Calculated properties

crystal & system & method & remark & energy shift of the bands in cation layer 7 upon defect formation (EF set to zero) [eV] & energy shift of the bands in cation layer 8 upon defect formation (EF set to zero) [eV] \\
\hline
zero-bias junction of FE Hf0.5Zr0.5O2(001) (Pca2_1) with V-terminated VN(111) on both sides & 8 cation planes thick, ordered alloy, rock-salt VN strained to fit the film, abrupt single-domain model, polarization counted from cubic fluorite, polarized from bottom to top, with one O moved from the film's outermost layer into the electrode at the top interface, one per 79 Å², neutral cell, planes counted from the interface that the polarization points away from & r2SCAN+rVV10 & not checked against measurements; an electrode reconstructed; the vacancy moved or changed its form; the defect may be spread over several sites & 0.02 & -0.03 \\
a shorted capacitor of wurtzite Al0.67Sc0.33N (0001) between Ir(111) electrodes & 8 cation planes thick, ordered alloy with zigzag chains of the rarer cation, fcc Ir strained to fit the film, abrupt single-domain model, polarized from bottom to top, with one N moved from the film's outermost layer into the electrode at the top interface, one per 55 Å², neutral cell, planes counted from the interface that the polarization points away from & r2SCAN+rVV10 & not checked against measurements & -0.25 & -0.24 \\
ferroelectric o-phase (Pca21) Hf0.5Zr0.5O2 (001) layer between two grounded W (110) contacts & 8 cation planes thick, ordered alloy, bcc W strained to fit the film, abrupt single-domain model, polarization counted from cubic fluorite, polarized from bottom to top, with one added O atom in the bottom electrode, one per 79 Å², neutral cell, planes counted from the interface that the polarization points away from & r2SCAN+rVV10 & not checked against measurements; the added atom left the layer that it was put in & 0.01 & 0.01 \\